Computed values

Formula  Symmetry  Method  Remark  Result
CuMg2GaS4  I-42m, #121  r²SCAN+rVV10  -  elongation of the equilibrium shape 1.09; flatness of the equilibrium shape 1; share of the equilibrium shape on its main form of face 51 %; mean surface energy of the equilibrium shape 0.762 J/m²; formation energy of a 5 nm particle -1.026 eV per atom; sphericity of the equilibrium shape 0.93
Ca3V4O13  C2/c, #15  r2SCAN  -  elongation of the equilibrium shape 1.27; flatness of the equilibrium shape 1.38; share of the equilibrium shape on its main form of face 37 %; mean surface energy of the equilibrium shape 0.46 J/m²; formation energy of a 5 nm particle -2.828 eV per atom; sphericity of the equilibrium shape 0.855
MgIn2SnAs4  I-42m  r²SCAN+rVV10  -  elongation of the equilibrium shape 1; flatness of the equilibrium shape 1.005; share of the equilibrium shape on its main form of face 50 %; mean surface energy of the equilibrium shape 0.76 J/m²; formation energy of a 5 nm particle -0.212 eV per atom; sphericity of the equilibrium shape 0.94
BaGe2O5  Cmce  r2SCAN  -  elongation of the equilibrium shape 1.12; flatness of the equilibrium shape 2.22; share of the equilibrium shape on its main form of face 53 %; mean surface energy of the equilibrium shape 0.62 J/m²; formation energy of a 5 nm particle -2.165 eV per atom; sphericity of the equilibrium shape 0.795
Hf3ZnC2  P63/mmc, #194  r²SCAN+rVV10  with most of the surface rearranged  elongation of the equilibrium shape 1; flatness of the equilibrium shape 1.04; mean surface energy of the equilibrium shape 2.21 J/m²; formation energy of a 5 nm particle -0.539 eV per atom; sphericity of the equilibrium shape 0.90
Y5Ge3  P63/mcm  r2SCAN  -  elongation of the equilibrium shape 1; flatness of the equilibrium shape 1.26; share of the equilibrium shape on its main form of face 26 %; mean surface energy of the equilibrium shape 1.291 J/m²; formation energy of a 5 nm particle -0.676 eV per atom; sphericity of the equilibrium shape 0.97
YCo3Ni2  P6/mmm, #191  r2SCAN  -  elongation of the equilibrium shape 1.14; flatness of the equilibrium shape 1; share of the equilibrium shape on its main form of face 32 %; mean surface energy of the equilibrium shape 2.06 J/m²; formation energy of a 5 nm particle 0.070 eV per atom; sphericity of the equilibrium shape 0.97
Zr3GeO8  I-42m, #121  r2SCAN  -  elongation of the equilibrium shape 1; flatness of the equilibrium shape 1.122; share of the equilibrium shape on its main form of face 36 %; mean surface energy of the equilibrium shape 1.54 J/m²; formation energy of a 5 nm particle -3.137 eV per atom; sphericity of the equilibrium shape 0.96